Calculations on the isolated neutral Os–Au diatomic system (pair potential normalized to the Coulomb repulsion of the bare nuclei, lowest electronic state obtained) with scalar-relativistic r2SCAN (remark: not checked against measurements; lacks spin-orbit coupling, which matters here) yield a screening function at an interatomic distance of 1.2 Å of 0.00174, a screening function at an interatomic distance of 1.3 Å of 0.00119, a screening function at an interatomic distance of 1.4 Å of 0.000811, a screening function at an interatomic distance of 1.5 Å of 0.000545, a screening function at an interatomic distance of 1.6 Å of 0.000357 and a screening function at an interatomic distance of 1.8 Å of 0.000126.
With scalar-relativistic r2SCAN, we obtain for the isolated neutral B–Rb diatomic system (pair potential normalized to the Coulomb repulsion of the bare nuclei, lowest electronic state obtained) (remark: not checked against measurements) a screening function at an interatomic distance of 1.5 Å of 0.00334, a screening function at an interatomic distance of 1.6 Å of 0.00243, a screening function at an interatomic distance of 1.8 Å of 0.00112, a screening function at an interatomic distance of 2 Å of 0.000229, a screening function at an interatomic distance of 2.2 Å of -0.000381 and a screening function at an interatomic distance of 2.4 Å of -0.000766.
With scalar-relativistic r2SCAN, we obtain for the isolated neutral Na–Nb diatomic system (pair potential normalized to the Coulomb repulsion of the bare nuclei, lowest electronic state obtained) (remark: not checked against measurements) a screening function at an interatomic distance of 0.2 Å of 0.263, a screening function at an interatomic distance of 0.25 Å of 0.204, a screening function at an interatomic distance of 0.3 Å of 0.159, a screening function at an interatomic distance of 0.35 Å of 0.127, a screening function at an interatomic distance of 0.4 Å of 0.104 and a screening function at an interatomic distance of 0.45 Å of 0.0859.
Calculations on an isolated pair of neutral O and Ar atoms (lowest electronic state found, the interaction energy over the bare nuclei's repulsion) with scalar-relativistic r2SCAN (remark: not checked against measurements) yield a screening function at an interatomic distance of 1.4 Å of 0.00204, a screening function at an interatomic distance of 1.5 Å of 0.00159, a screening function at an interatomic distance of 1.6 Å of 0.00140, a screening function at an interatomic distance of 1.8 Å of 0.00148, a screening function at an interatomic distance of 2 Å of 0.000792 and a screening function at an interatomic distance of 2.2 Å of 0.000365.